Calculated properties

crystal & symmetry & case & method & remark & result & measured \\
\hline
Sr6HgIn4 & P4/mmm & - & DFT-r2SCAN & - & volume 35.9 Å³/atom & - \\
NaScSe2 & R-3m & - & a calculation of effective masses (r2SCAN on HSE06+D3's structure, without spin-orbit coupling) & - & mean hole mass 0.56 mₑ; density-of-states mass of the electrons 1.77 mₑ; electron mass in the lightest direction 0.55 mₑ; electron mass in the heaviest direction 0.96 mₑ; electrons' distance to the next band at their edge 1.73 eV; density-of-states mass of the holes 1.20 mₑ & - \\
antifluorite lithium oxide & - & - & PBEsol, of the electrons alone, at long wavelengths & - & refractive index 1.716; birefringence 0.000 & refractive index = 1.644 (at 589.3 nm, 293 K) \\
half-Heusler MgNiSb & F-43m & - & DFT-PBEsol & - & density 6.27 g/cm³; states at Fermi level 0.48 per eV per atom & - \\
LiSi2P5 & C2/m & temperature: 300 & Boltzmann equation in r2SCAN+rVV10 & - & mean lattice thermal conductivity at 300 K by the Boltzmann equation in r2SCAN 5.12 W/(m K) & - \\
AgNO3 & R3c & - & G₀W₀@r2SCAN (with r2SCAN's spin-orbit coupling added) & - & calculated least direct gap by G0W0 with spin-orbit coupling 4.58 eV; calculated excess of the least direct gap over the band gap by G0W0 with spin-orbit coupling 0.24 eV & - \\
BaSrHfSnO6 & F-43m & - & DFT-HSE06 & - & formation energy -2.86 eV/atom & - \\
NaBiS2 & C2/c & - & DFT-r2SCAN & without LO-TO splitting & highest zone-center phonon 232 cm-1 & - \\
WPoOCl6 & C2 & - & r2SCAN+rVV10 & - & calculated band gap 0.31 eV & - \\
NaBC & P6_3/mmc & - & DFT-r2SCAN & - & density 2.68 g/cm³; energy above competing phases 24 meV/atom; cohesive energy 5.08 eV/atom & - \\
CaPd2H2 & Immm & - & DFT-r2SCAN & - & volume 12.7 Å³/atom & - \\
Na4HfMo4O16 & I41/a & - & DFT-r2SCAN & - & calculated band gap 4.02 eV & - \\
AgAu3Se2 & R-3m & - & r2SCAN, on the structure from r2SCAN+rVV10 & - & electronic permittivity in r2SCAN 10.43 & - \\
potassium disilicate & R32 & gap: G0W0 & the Bethe-Salpeter equation (on r2SCAN's bands) & - & binding energy of the lowest singlet exciton by the Bethe-Salpeter equation 1.255 eV; height of the first bright exciton above the lowest singlet 0.000 meV; separation of the lowest singlet from the first that isn't dark 0.000 meV; total oscillator strength of the first bright exciton 0.96 per nm³; best-polarised oscillator strength of the first bright exciton 1.4 per nm³; height of the lowest singlet exciton above the lowest triplet 173.5 meV & - \\
BaPb2F6 & P-3m1 & - & DFT-r2SCAN & - & static dielectric constant 28.4 & - \\
CaSn2(BO3)2 & P-3 & - & DFT-r2SCAN & - & magnetic moment 0.00 μB/atom & - \\